vdW-DF3-opt2 predicts that a (100) slab of TiMoAl2 intermetallic (#44) (12.2 Å film) has a work function of 4.29 eV.

v2-sregTM predicts that a (001) slab of Mg4In4Sn intermetallic (#139) (4.4 Å film) has a work function of 3.77 eV.

GGA-PBEsol gives a (001) slab of ScAu2Si (scandium gold silicide) (#63) (13.9 Å film) a work function of 4.82 eV.

BEEF-vdW predicts that a (100) slab of cobalt monogermanide (CoGe) (#62) (13.4 Å film) (remark: doubtful) has a work function of 4.90 eV.

LDA predicts that a (101) slab of VMo4Si3 (vanadium molybdenum silicide) (#140) (10.7 Å film) has a work function of 4.35 eV.

mTASK predicts that a (101) slab of Y2RhAl4Ge2 (yttrium rhodium aluminum germanide) (#139) (8.1 Å film) has a work function of 3.63 eV.

GGA-PBEsol gives a (100) slab of YCu2Ga2 intermetallic (#129) (6.1 Å film) a work function of 3.99 eV.

GGA-PBEsol gives a (001) slab of MnFeGe (manganese iron germanide) (#62) (11.2 Å film) a work function of 4.45 eV.

GGA-PBEsol predicts that a (110) slab of Mg2Y3In intermetallic (#123) (8.0 Å film) has a work function of 3.71 eV.

r²SCAN predicts that the (11-20) surface of SrAuP (P-6m2) (10.6 Å film) has a work function of 3.46 eV.

optB86b-vdW gives a (110) slab of PtGaGe (platinum gallium germanide) (#216) (6.3 Å film) a work function of 4.77 eV.

r²SCAN predicts that a (10-10) slab of ThIrAl intermetallic (#189) (18.5 Å film) has a work function of 2.86 eV.

r²SCAN gives the (100) surface of Hf3C2O (C2/m) (4.9 Å film) a work function of 2.90 eV.

N12 gives a (110) slab of Ir3Se2Te4 (#12) (7.7 Å film) a work function of 4.68 eV.

GGA-PBEsol predicts that a (11-20) slab of MgSnCoF6 (magnesium tin cobalt fluoride) (#149) (10.6 Å film) has a work function of 5.02 eV.

r²SCAN gives a (100) slab of Pd5Cu2Sb (palladium copper antimonide) (#139) (8.1 Å film) a work function of 4.76 eV.

r²SCAN predicts that a slab model of the (100) surface of YCo2BGe (about 7 Å thick (on the ordered crystal's own axes)) has a work function of 3.77 eV.

HISS predicts that a (100) slab of YIr2P2 (yttrium iridium phosphide) (#129) (6.1 Å film) has a work function of 4.28 eV.

HISS predicts that the (110) surface of V5Mo3 (P4/mmm) (6.4 Å film) has a work function of 4.93 eV.

GGA-PBEsol gives a (100) slab of ZrPt7Si2 (zirconium platinum silicide) (#139) (4.0 Å film) a work function of 5.04 eV.

BEEF-vdW gives a (10-10) slab of UOs2 intermetallic (#194) (14.0 Å film) a work function of 4.10 eV.

HISS predicts that an As-for-Te substitution (next to 2 Mn and 1 Ti) in a sheet of Ti2MnTe6 (titanium manganese telluride) (1 in 18) has a work function of 5.35 eV.

GGA-PBEsol gives a (010) slab of Mn2Fe3Al3 intermetallic (#71) (3.9 Å film) (remark: doubtful) a work function of 4.65 eV.

GGA-PBEsol predicts that a (110) slab of Ir2CoZn intermetallic (#99) (5.7 Å film) has a work function of 5.16 eV.